Calculated properties

* rutile titanium dioxide, Ru substitutional on Ti, charge -1, spin 1/2, about D2h symmetry, nucleus: O with 2 Ti at 1.93 to 1.94 Å and 1 Ru at 2.00 Å, 2.0 Å from the atom with the most spin, mean of 2 alike: PBEsol on HSE06 geometries a$_{iso}$(¹⁷O) 1.93 MHz, axial component of the ¹⁷O hyperfine tensor, (A∥ − A$_{iso}$)/2 -6.94 MHz, eQV_zz/h at the ¹⁷O nucleus -2.90 MHz, spin density integrated over the atom's Voronoi cell 0.052 electrons
* iridium monosilicide (IrSi) (space group Pnma), V_Ir–I complex, I next to 6 Si and 4 Ir, including the vacancy's formation, I taken from I2 gas, removed Ir referred to the pure element: r2SCAN (remark: not checked against measurements) energy of solution ΔE$_{sol}$ (ZPE not included) 5.64 eV, zero-point-corrected energy of solution ΔE$_{sol}$ 5.66 eV
* Si(001)-(2×1) surface terminated with hydrogen except at the reaction site, band of the Si-C stretch of CH3 bonded to Si (one mode per cell) at the reacting site after the step SiH3CH3(g) → SiH3* + CH3* (at the two atoms of one dimer (bare Si and bare Ge)), 2.4 nm² cell: r²SCAN+rVV10 (remark: not checked against measurements; the product may have lower forms) infrared band strength per cell for out-of-plane polarisation 3.1 km/mol
* oxygen-vacancy–selenium complex near the interface of an amorphous Al$_2$O$_3$ film on amorphous InGaZnO$_4$, 0.2 Å into the amorphous InGaZnO4 from interface 1: HISS (remark: one site in one model; shallow levels aren't counted; the passivant doesn't stay bonded at the defect; includes a wider rearrangement of the stack; a more oxidized form may be more stable; its depth differs with its charge) stable charge state at the VBM of amorphous InGaZnO$_4$ 6 e, stable charge state at the CBM of amorphous InGaZnO$_4$ 0.00 e